DFT results

We ran r2SCAN meta-GGA on the (110) surface of Zr₈Sn intermetallic (I4/mmm, #139) (6.8 Å film) and found that its work function Φ is 3.9 eV. We ran SevenNet-l3i5 (machine-learned potential) on Au₈Sn intermetallic (I4/mmm, #139) and found that its elastic stiffness c11 is 116.4 GPa, its elastic stiffness c12 is 116.0 GPa, its elastic stiffness c13 is 110.6 GPa, its elastic stiffness c33 is 126.3 GPa and its elastic stiffness c44 is 0.24 GPa. We ran PBEsol+D3(BJ) on a Sb atom occupying a Se lattice site (next to 3 Cd and 1 Hg) in Cd₃HgSe₂Te₂ (Pm, #6) (1 in 8) (remark: doubtful: it includes the strain energy of another functional's geometry) and found that its substitution energy is 1.9 eV. When neutral interstitial As in Al₇As₄InP₄ (Pm, #6) (32-atom cell, from the pure elements) is calculated with DFT (PBEsol), the formation enthalpy is 2.8 eV. We ran DFT-LDA on W₂VReS₈ (tungsten vanadium rhenium sulfide) (Imm2, #44) (remark: doubtful: it includes the strain energy of another functional's geometry) and found that its heat of formation is -1.0 eV per atom. We ran HISS on In₂SSe (P6₃mc, #186) and found that its calculated E_g^dir is 1.766 eV and its hole eff. mass (directional harmonic avg.) is 0.340 m_0. We ran r2SCAN meta-GGA on a Ti atom occupying a Cu lattice site in wurtzite-stannite Cu₂MgS₄Si (1 in 8) and found that its M_tot per cell is 3 μB and its largest on-site spin moment is 1.697 μB. When a Pb atom occupying a Sn lattice site (site 2 of 3) in CaNb₆Sn₆ intermetallic (P6/mmm, #191) (1 in 18) is calculated with r²SCAN+rVV10, the substitution energy is 0.5 eV. When the (010) surface of AsIn₂P (Pmn2₁, #31) (17.0 Å film) is calculated with HSE06 hybrid DFT, the calculated band gap E_g is 1.3 eV. We ran optB86b-vdW on the (001) surface of S₂Sc₃Se (Immm, #71) (22.2 Å film) and found that its DOS near E_F (about ±0.2 eV) is 0.657 states/eV per atom. We ran HSE06 hybrid DFT on a Cd atom occupying a vanadium lattice site in A15 AuV₃ (1 in 24) and found that its substitution energy is 1.1 eV. When a neutral Ti-on-Sn antisite in Ti3Sn (Pm-3n) (32-atom cell, Sn-rich) is calculated with r2SCAN meta-GGA, the formation enthalpy is 1.7 eV.